Calculations on near-interfacial V_O in an amorphous Al2O3/InGaZnO4 bilayer, both layers amorphous (6.4 Å deep in the a-InGaZnO4 layer measured from interface 1, bonded to 2 In and 2 Zn) with HSE (remark: one site in one model; one charge is only metastable; the glass itself may hold the carrier; the defect moves or rebonds away from this site; not converged with the cell's size; a lower structure may be missing; this method missed its lab check; includes rebonding) yield a vertical charge transition level above the VBM of amorphous InGaZnO4 (charge +1 → +2) of 1.85 eV and a ΔQ between the relaxed geometries of charge states +2 and +1 of 16.7 amu^½ Å. With HSE, we obtain for O_i point defect near the interface of a-SiO2 on a-InGaZnO4 (d = 3.0 Å from interface 2 into a-InGaZnO4, first shell: 1 In / 1 O (charge +1), 3 In (charge -2)) (remark: one site in one model; a metastable level; not converged with the cell's size; its depth differs with its charge; this method missed its lab check; includes rebonding) a vertical charge transition level above the VBM of amorphous InGaZnO4 (charge -1 → -2) of 3.86 eV, an E_relax after vertical transition (-1 → -2) of 2.35 eV, a vertical charge transition level above the VBM of amorphous InGaZnO4 (charge -2 → -1) of 0.13 eV, an E_relax after vertical transition (-2 → -1) of 1.38 eV and a ΔQ between the relaxed geometries of charge states -1 and -2 of 17.5 amu^½ Å. Calculations on near-interfacial V_O in an amorphous HfO2/InGaZnO4 bilayer, both layers amorphous (a-HfO2 side, 0.0 Å from interface 1, local coordination 2 Hf + 1 In + 1 Zn) with HSE (remark: one site in one model; one charge is only metastable; includes a wider rearrangement of the stack; not converged with the cell's size; a lower structure may be missing; this method missed its lab check; includes rebonding) yield a vertical charge transition level above the VBM of amorphous InGaZnO4 (charge +1 → +2) of 1.85 eV, an E_relax after vertical transition (+1 → +2) of 2.28 eV and a ΔQ between the relaxed geometries of charge states +2 and +1 of 17.6 amu^½ Å.